formula, symmetry, case, functional, remark, result, experiment
B1 C1 Fe1 Hf1, No. 129, (001) in-plane biaxial strain of +4.5%, DFT (r2SCAN), not the ground state, net magnetization 0.42 Bohr magnetons per atom, -
Pt7Pb, Fm-3m, -, DFT (r2SCAN), -, "near-Fermi-level density of states (DOS, window half-width ≈ 0.2 eV) 1.111 states/eV per atom; G_VRH 43.47 GPa; E_VRH 122.7 GPa; elastic stiffness coefficient c11 279.8 GPa; elastic stiffness coefficient c12 205.1 GPa; elastic stiffness coefficient c44 48.10 GPa", -
Ca2Pd2Sn3Pb, Cm, -, DFT (PBEsol), -, "near-Fermi-level density of states (DOS, window half-width ≈ 0.2 eV) 0.367 states/eV per atom", -
As1 Bi5 Ga6, No. 21, lattice fixed to that of Ga6AsSb5, DFT (PBEsol), -, "near-Fermi-level density of states (DOS, window half-width ≈ 0.4 eV) 0.075 states/eV per atom", -
As1 Cl3, No. 148, -, HSE06+D3, -, lattice parameter a 6.921 Å; lattice constant c 19.89 Å; density 2.189 g/cm3; nearest-neighbor distance averaged over all atoms 2.185 Å; shortest As–neighbor distance in the first coordination shell 2.185 Å; first-shell As bond distance (max.) 2.185 Å, -
Ba5 O1 P2 Se1, No. 123, -, revTPSS, -, computed smallest valence-to-conduction band gap at the same k-point 0.676 eV, -
Cu2 Se3 Si1, No. 8, -, DFT (r2SCAN), -, power reflection coefficient at 589 nm 29.10 %; n(589 nm) 3.269; extinction coefficient k at 589 nm 0.466; n(193 nm) 2.403; extinction coefficient k at 193 nm 1.611, -
Ag1 Al1 Si1 Te4, No. 82, +1.6% axial strain in the [001] direction, hybrid DFT (HSE06), -, average strain perpendicular to the loading direction -0.599 %, -
Cu1 Nd2 O4, No. 139, -, DFT (LDA), -, net magnetization 0.79 Bohr magnetons per atom, -
NiAg3O6, Cmmm, on the lattice of NiCu3O6, PBEsol+SOC, -, "near-Fermi-level density of states (DOS, window half-width ≈ 0.2 eV) 0.666 states/eV per atom", -
Be1 Se4 Zn3, No. 215, +1.5% axial strain in the [001] direction, DFT (PBEsol), -, cell volume per atom 21.0 Å3/atom, -
Cd1 Pd2 Pt5, No. 139, "+3.6% shear, axes [001] and [100]", DFT (r2SCAN), -, "near-Fermi-level density of states (DOS, window half-width ≈ 0.2 eV) 1.092 states/eV per atom; σ_shear 2.743 GPa", -
Cs1 Na2 P1, No. 225, -, RPA@r2SCAN, doubtful: it includes the strain energy of another functional's geometry, formation energy per atom -0.32 eV/atom, -
Au2 Mn1 Pt9, No. 123, (100) in-plane biaxial strain of -0.75%, MACE-MPA-0 (machine-learned potential), -, cell volume per atom 15.7 Å3/atom, -
Mg1 S1 Se1 Sn1, -, "nanosheet, isotropic in-plane strain of +2.25%", WC, doubtful, ionization potential 5.78 eV, -
Sn4Se3SC4N4F4, Pm, "+1.5% biaxial strain in the (001) plane, other dimensions held", r2SCAN+rVV10, -, nearest-neighbor distance averaged over all atoms 1.705 Å; shortest F–neighbor distance in the first coordination shell 2.199 Å; first-shell F bond distance (max.) 2.574 Å, -
Ca1 Co1 Ge2 Ni1, No. 119, (001) in-plane biaxial strain of -1%, DFT (PBEsol), -, cell volume per atom 15.7 Å3/atom, -
Al1 As6 Ga3 In2, No. 21, (001) in-plane biaxial strain of -1.5%, hybrid DFT (HSE06), -, cell volume per atom 24.2 Å3/atom, -
N10 Ta3 V3, No. 38, (001) in-plane biaxial strain of +1%, DFT (r2SCAN), -, computed energy band gap 0.78 eV, -
Au2 Ga2 In1, No. 194, -, LAK, -, computed energy band gap 0.00 eV, -
C1 O2, No. 136, pressure: 6 GPa, PBE0, "doubtful: the step to a band edge, which was taken from another method's bands, may not hold here", computed energy band gap 9.35 eV, -
Nb1 O8 Ti2 V1, No. 35, -, DFT (r2SCAN), -, net magnetization 0.17 Bohr magnetons per atom, -
Hf3ZrS8, R-3m, -, HSE06+D3, -, computed energy band gap 1.80 eV, -
hexagonal close-packed Ar, -, pressure: 1 GPa, rVV10, -, computed smallest valence-to-conduction band gap at the same k-point 8.507 eV, "Ar (solid, Fm-3m) at ambient pressure: band gap = 14.16 eV"